Simulation summary

[RPBE on r2SCAN+rVV10 geometries] ferroelectric Pca2_1 Hf0.5Zr0.5O2(001) film sandwiched between Cu(110) electrodes under short-circuit conditions, 8 cation planes in the ordered alloy film, lattice mismatch taken up by straining the fcc copper, sharp-interface monodomain model, polarization relative to the cubic fluorite parent (remark: the same calculation in r2SCAN+rVV10 missed its lab check; includes any change in the interface's bonding): change in the electron barrier on polarization switching (pointing away from the electrode minus toward it) = -0.45 eV
[PBEsol on r2SCAN+rVV10 geometries] wurtzite AlN(0001) capacitor with short-circuited Pt(111) electrodes, 8 cation planes thick, fcc Pt strained to fit the film, abrupt single-domain model, with 1/3 H added for each outermost cation at its top interface, at the bottom electrode (remark: the same calculation in r2SCAN+rVV10 missed its lab check; an electrode reconstructed; includes any change in the interface's bonding): change in the electron barrier on polarization switching (pointing away from the electrode minus toward it) = 0.03 eV
[PBEsol with a finer k-mesh on r2SCAN+rVV10 geometries] (0001)-oriented wurtzite-type AlN between Ru(0001) electrodes at zero bias, 16 cation layers, hcp Ru electrodes strained to the film's in-plane lattice, abrupt interfaces, single domain (remark: the same calculation in r2SCAN+rVV10 missed its lab check; sensitive to the k-mesh; includes any change in the interface's bonding): change in the electron barrier on polarization switching (pointing away from the electrode minus toward it) = -0.10 eV
[PBEsol with a finer k-mesh on r2SCAN+rVV10 geometries] slab of hexagonal wurtzite Al0.75Y0.25N(0001) in contact on both sides with the B-terminated surface of short-circuited ZrB2(0001) electrodes, thickness 8 cation layers, zigzag-chain ordering of the minority cation, ZrB2 in the AlB2 structure strained to the film's in-plane lattice, single domain, abrupt interfaces (remark: the same calculation in r2SCAN+rVV10 missed its lab check; the electrode is strained by up to 5.6%; includes any change in the interface's bonding): change in the electron barrier on polarization switching (pointing away from the electrode minus toward it) = -0.96 eV
[TASK on r2SCAN+rVV10 geometries] a shorted capacitor of tetragonal (P4mm) PbZr0.5Ti0.5O3 (001) between Ir-ended IrAl(001) electrodes, 17 cation planes thick, ending in (Zr,Ti)O2, ordered alloy, CsCl-type IrAl strained to fit the film, abrupt single-domain model (remark: the same calculation in r2SCAN+rVV10 missed its lab check; the electrode is strained by up to 5.7%; sensitive to the k-mesh; carriers spilled into the film in r2SCAN+rVV10, so barriers and fields reflect a pinned band edge, not the interface; includes any change in the interface's bonding): change in the electron barrier on polarization switching (pointing away from the electrode minus toward it) = 1.58 eV
[RPBE on r2SCAN+rVV10 geometries] a shorted capacitor of polar (Pca21) HfO2 (001) between Ti-ended TiN(111) electrodes, 8 cation planes thick, rock-salt TiN strained to fit the film, abrupt single-domain model, polarization counted from cubic fluorite, with 1/2 O removed for each outermost cation at its top interface, at the bottom electrode (remark: the same calculation in r2SCAN+rVV10 missed its lab check; electrons in the film probably pin an interface's barrier; includes any change in the interface's bonding): change in the electron barrier on polarization switching (pointing away from the electrode minus toward it) = -0.26 eV
[RPBE on r2SCAN+rVV10 geometries] short-circuited HfN(111)/Ga0.67Sc0.33N(0001)/HfN(111) capacitor with a wurtzite film and Hf-terminated electrodes, thickness: 8 cation planes, alloy ordering: zigzag chains of the minority cation, electrodes: B1 HfN strained to the film, domain state: single (remark: the same calculation in r2SCAN+rVV10 missed its lab check; an interface reacted; sensitive to the k-mesh; includes any change in the interface's bonding): change in the electron barrier on polarization switching (pointing away from the electrode minus toward it) = 0.26 eV
[RPBE on r2SCAN+rVV10 geometries] short-circuited CoSi2(001)/ZrO2(001)/CoSi2(001) capacitor with a ferroelectric Pca2_1 film and Si-terminated electrodes, 8 cation layers thick, fluorite-type CoSi2 strained to match the film, abrupt interfaces, single domain, polarization relative to cubic fluorite (remark: the same calculation in r2SCAN+rVV10 missed its lab check; includes any change in the interface's bonding): change in the electron barrier on polarization switching (pointing away from the electrode minus toward it) = -0.07 eV
[PBEsol on r2SCAN+rVV10 geometries] ferroelectric o-phase (Pca21) Hf0.5Zr0.5O2 (001) layer between two grounded Ta-terminated TaN (111) contacts, 8 cation planes thick, ordered alloy, rock-salt TaN strained to fit the film, abrupt single-domain model, polarization counted from cubic fluorite, with 1 O added for each outermost cation at its top interface, at the bottom electrode (remark: the same calculation in r2SCAN+rVV10 missed its lab check; an electrode reconstructed; includes any change in the interface's bonding): change in the electron barrier on polarization switching (pointing away from the electrode minus toward it) = -0.72 eV
[spin-polarized r2SCAN+rVV10 on geometries relaxed without spin] wurtzite Al0.67Sc0.33N(0001) capacitor with short-circuited Mo(110) electrodes, 8 cation planes thick, ordered alloy with zigzag chains of the rarer cation, bcc Mo strained to fit the film, abrupt single-domain model, with Al in place of the metal of the electrode's first plane at its top interface, at the top electrode (remark: the same calculation in r2SCAN+rVV10 missed its lab check; an electrode reconstructed; includes any change in the interface's bonding): change in the electron barrier on polarization switching (pointing away from the electrode minus toward it) = -0.65 eV
[r2SCAN+rVV10] a shorted capacitor of polar (Pca21) ZrO2 (001) between W(110) electrodes, 8 cation planes thick, bcc W strained to fit the film, abrupt single-domain model, polarization counted from cubic fluorite, with 1/2 O removed and 1/2 F added for each outermost cation at its top interface, at the top electrode (remark: this method missed its lab check; includes any change in the interface's bonding): change in the electron barrier on polarization switching (pointing away from the electrode minus toward it) = -0.14 eV, effective screening length = -0.011 Å
[LDA on r2SCAN+rVV10 geometries] a shorted capacitor of wurtzite ZnO (0001) between C-ended TiC(111) electrodes, 8 cation planes thick, rock-salt TiC strained to fit the film, abrupt single-domain model (remark: the same calculation in r2SCAN+rVV10 missed its lab check; the electrode is strained by up to 5.7%; an electrode reconstructed; sensitive to the k-mesh; a band edge is near the Fermi level in r2SCAN+rVV10, so carriers may spill into the film; includes any change in the interface's bonding): change in the electron barrier on polarization switching (pointing away from the electrode minus toward it) = -0.80 eV
[r2SCAN+rVV10] ferroelectric o-phase (Pca21) Hf0.5Zr0.5O2 (001) layer between two grounded O-terminated IrO2 (100) contacts, 8 cation planes thick, ordered alloy, rutile IrO2 strained to fit the film, abrupt single-domain model, polarization counted from cubic fluorite, with 1 O added for each outermost cation at its top interface, at the top electrode (remark: this method missed its lab check; carriers spilled into the film in r2SCAN+rVV10, so barriers and fields reflect a pinned band edge, not the interface; includes any change in the interface's bonding): change in the electron barrier on polarization switching (pointing away from the electrode minus toward it) = -1.21 eV, effective screening length = -0.115 Å
[PBEsol on r2SCAN+rVV10 geometries] wurtzite Al0.86B0.14N(0001) capacitor with short-circuited Al(111) electrodes, thickness 8 cation planes, cation-ordered alloy (zigzag chains of the less abundant cation), fcc-Al strained in plane to the ferroelectric, atomically sharp interfaces, monodomain (remark: the same calculation in r2SCAN+rVV10 missed its lab check; the electrode is strained by up to 5.2%; an electrode reconstructed; includes any change in the interface's bonding): change in the electron barrier on polarization switching (pointing away from the electrode minus toward it) = -0.03 eV
[LDA on r2SCAN+rVV10 geometries] a shorted capacitor of wurtzite Al0.67Sc0.33N (0001) between W(110) electrodes, 8 cation planes thick, ordered alloy with zigzag chains of the rarer cation, bcc W strained to fit the film, abrupt single-domain model, with 1/3 N removed for each outermost cation at its top interface, at the bottom electrode (remark: the same calculation in r2SCAN+rVV10 missed its lab check; includes any change in the interface's bonding): change in the electron barrier on polarization switching (pointing away from the electrode minus toward it) = -0.44 eV
[PBEsol on r2SCAN+rVV10 geometries] short-circuited TiN(111)/AlN(0001)/TiN(111) capacitor with a wurtzite film and Ti-terminated electrodes, 8 cation planes thick, rock-salt TiN strained to fit the film, abrupt single-domain model, with 1 N added for each outermost cation at its top interface, at the bottom electrode (remark: the same calculation in r2SCAN+rVV10 missed its lab check; an electrode reconstructed; includes any change in the interface's bonding): change in the electron barrier on polarization switching (pointing away from the electrode minus toward it) = -0.36 eV
[r2SCAN+rVV10] shorted capacitor of tetragonal (P4mm) PbZr0.5Ti0.5O3 (001) between Ru(0001) electrodes, 11 cation planes thick, ending in PbO, ordered alloy, hcp Ru strained to fit the film, single domain (remark: this method missed its lab check; an interface reacted; includes any change in the interface's bonding): change in the electron barrier on polarization switching (pointing away from the electrode minus toward it) = -0.66 eV, effective screening length = -0.031 Å
[PBEsol with a finer k-mesh on r2SCAN+rVV10 geometries] tetragonal (P4mm) PbZr0.5Ti0.5O3(001) sandwiched between short-circuited Pd(001) electrodes, 16 cation planes thick, ending in (Zr,Ti)O2 below and PbO above, ordered alloy, fcc Pd strained to fit the film, single domain, at the bottom electrode (remark: the same calculation in r2SCAN+rVV10 missed its lab check; sensitive to the k-mesh; sensitive to spin; an interface reacted; includes any change in the interface's bonding): change in the electron barrier on polarization switching (pointing away from the electrode minus toward it) = 1.18 eV
[PBEsol on r2SCAN+rVV10 geometries] ferroelectric Pca2_1 HfO2(001) film sandwiched between Hf(0001) electrodes under short-circuit conditions, thickness 8 cation layers, hcp-Hf strained to the film's in-plane lattice, single domain, abrupt interfaces, cubic fluorite as the polarization reference (remark: the same calculation in r2SCAN+rVV10 missed its lab check; the electrode is strained by up to 5.6%; includes any change in the interface's bonding): change in the electron barrier on polarization switching (pointing away from the electrode minus toward it) = -0.60 eV
[r2SCAN+rVV10] a shorted capacitor of polar (Pca21) ZrO2 (001) between B-ended ZrB2(0001) electrodes, 8 cation planes thick, AlB2-type ZrB2 strained to fit the film, abrupt single-domain model, polarization counted from cubic fluorite (remark: this method missed its lab check; includes any change in the interface's bonding): change in the electron barrier on polarization switching (pointing away from the electrode minus toward it) = -0.48 eV, effective screening length = -0.034 Å
[RPBE on r2SCAN+rVV10 geometries] ferroelectric Pca2_1 Hf0.5Zr0.5O2(001) film sandwiched between Mo(110) electrodes under short-circuit conditions, 8 cation planes thick, ordered alloy, bcc Mo strained to fit the film, abrupt single-domain model, polarization counted from cubic fluorite, with Hf in place of all the outermost cations at its top interface, at the top electrode (remark: the same calculation in r2SCAN+rVV10 missed its lab check; includes any change in the interface's bonding): change in the electron barrier on polarization switching (pointing away from the electrode minus toward it) = 0.00 eV
[PBEsol on r2SCAN+rVV10 geometries] short-circuited TaN(111)/Al0.86Sc0.14N(0001)/TaN(111) capacitor with a wurtzite film and N-terminated electrodes, monodomain ordered-alloy ferroelectric (zigzag minority-cation chains) 8 cation layers thick, B1 TaN constrained to its in-plane lattice, abrupt interfaces (remark: the same calculation in r2SCAN+rVV10 missed its lab check; an electrode reconstructed; includes any change in the interface's bonding): change in the electron barrier on polarization switching (pointing away from the electrode minus toward it) = 0.07 eV
[spin-polarized r2SCAN+rVV10 on geometries relaxed without spin] ferroelectric o-phase (Pca21) Hf0.5Zr0.5O2 (001) layer between two grounded Ti-terminated TiN (111) contacts, 8 cation planes thick, ordered alloy, rock-salt TiN strained to fit the film, single domain, polarization counted from cubic fluorite, with Si in place of all the outermost cations at its top interface, at the bottom electrode (remark: the same calculation in r2SCAN+rVV10 missed its lab check; an interface reacted; includes any change in the interface's bonding): change in the electron barrier on polarization switching (pointing away from the electrode minus toward it) = 0.48 eV
[PBEsol on r2SCAN+rVV10 geometries] wurtzite Al0.67Sc0.33N(0001) capacitor with short-circuited Pt(111) electrodes, 8 cation planes thick, ordered alloy with zigzag chains of the rarer cation, fcc Pt strained to fit the film, abrupt single-domain model, with 1 N removed and 1 O added for each outermost cation at its top interface, at the top electrode (remark: the same calculation in r2SCAN+rVV10 missed its lab check; a band edge is near the Fermi level in r2SCAN+rVV10, so carriers may spill into the film; includes any change in the interface's bonding): change in the electron barrier on polarization switching (pointing away from the electrode minus toward it) = 1.74 eV